First-principles data

Compound; Case; Method; Remark; Result
Si(100)-(2×1), with one H on each dimer atom; etch step (*Si)2(*SiH)SiH + HCl(g) → (*Si)2SiHCl + *SiH2 (HCl breaking the Si-Si dimer bond), 1.18 nm² cell; transition-state theory on HSE06-D3(BJ)//r2SCAN+rVV10; r2SCAN+rVV10 missed its lab check on barriers; "log10(rate/s⁻¹) per free site, from the gas at 1 Torr and 25 °C -18.0; log10(rate/s⁻¹) per free site, from the gas at 1 Torr and 250 °C -8.9; log10(rate/s⁻¹) per free site, from the gas at 1 Torr and 600 °C -4.0; log10 k (k in s⁻¹) at 25 °C, starting from the adsorbed state -12.2; log10 k (k in s⁻¹) at 250 °C, starting from the adsorbed state -2.3"
α-quartz SiO2(0001) slab at a geminal hydroxyl coverage of 9.7 OH/nm²; "etch step (*O)Si(OH)3 + HF(g) → *OH + SiF(OH)3(g) (HF breaking the last Si-O back bond; once the site has reacted with 1 H2O), in-plane cell area of 1.44 nm²"; transition-state theory on RPBE//r2SCAN+rVV10; r2SCAN+rVV10 missed its lab check on barriers; "log10(r/s⁻¹) for barrier crossing per vacant site from the gas at 1 Torr and 25 °C -21.3; log10(r/s⁻¹) for barrier crossing per vacant site from the gas at 1 Torr and 250 °C -11.2; log10(r/s⁻¹) for barrier crossing per vacant site from the gas at 1 Torr and 600 °C -5.8"